DFT results

monoclinic SnIr2Te6 (C2/m, #12) | r²SCAN+rVV10 | reflectivity for light of wavelength 450 nm: 51 % | reflectivity for light of wavelength 550 nm: 48 % | reflectivity for light of wavelength 633 nm: 47 % | reflectivity for light of wavelength 650 nm: 47 %
LaIr2Al2 (P4/nmm) | DFT (r2SCAN) | reflectivity for light of wavelength 450 nm: 57 % | reflectivity for light of wavelength 550 nm: 52 % | reflectivity for light of wavelength 633 nm: 53 % | reflectivity for light of wavelength 650 nm: 54 %
monoclinic NiZrSe2 (P2/m, #10) | DFT (r2SCAN) | reflectivity for light of wavelength 450 nm: 44 % | reflectivity for light of wavelength 550 nm: 41 % | reflectivity for light of wavelength 633 nm: 43 % | reflectivity for light of wavelength 650 nm: 43 %
orthorhombic Hf2TiIr2In3 (Amm2, #38) | DFT (r2SCAN) | reflectivity for light of wavelength 450 nm: 55 % | reflectivity for light of wavelength 550 nm: 56 % | reflectivity for light of wavelength 633 nm: 59 % | reflectivity for light of wavelength 650 nm: 58 %
Ca3Si (Pnma) | DFT (r2SCAN) | reflectivity for light of wavelength 450 nm: 48 % | reflectivity for light of wavelength 550 nm: 55 % | reflectivity for light of wavelength 633 nm: 55 % | reflectivity for light of wavelength 650 nm: 55 %
tetragonal Hf2Cd (I4/mmm, #139) | DFT (r2SCAN) | reflectivity for light of wavelength 450 nm: 51 % | reflectivity for light of wavelength 550 nm: 53 % | reflectivity for light of wavelength 633 nm: 57 % | reflectivity for light of wavelength 650 nm: 58 %
Pt4Cu3Si (I4/mmm) | DFT (r2SCAN) | reflectivity for light of wavelength 450 nm: 55 % | reflectivity for light of wavelength 550 nm: 55 % | reflectivity for light of wavelength 633 nm: 60 % | reflectivity for light of wavelength 650 nm: 59 %
monoclinic Sr3Ag4Al2 (C2/m, #12) | DFT (r2SCAN) | reflectivity for light of wavelength 450 nm: 63 % | reflectivity for light of wavelength 550 nm: 65 % | reflectivity for light of wavelength 633 nm: 64 % | reflectivity for light of wavelength 650 nm: 64 %